crystal & symmetry & system & method & result \\
\hline
Lu$_6$Pb$_3$O$_2$ & I4/mmm & - & DFT (r2SCAN) & ρ$_{calc}$ 11.20 g cm⁻³; nearest-neighbor distance averaged over all atoms 2.517 Å; length of lattice vector a 4.546 Å; unit-cell edge length c 24.45 Å; mean first-shell distance at the Lu site 2.299 Å \\
Ga$_3$AlAs$_3$N & Pmm2 & - & OFR2 & volume 18.9 Å³ per atom \\
Lu$_2$N & P$\bar{3}$m1 & - & WC & density of states within about 0.2 eV of the Fermi energy 0.922 states/eV per atom; average v$_F$ 2.807 10⁵ m/s \\
NaGaIn$_2$Br$_6$ & R$\bar{3}$ & on the lattice of NaGaIn2Cl6 & hybrid DFT (HSE06) & theoretical minimum direct energy gap 3.068 eV \\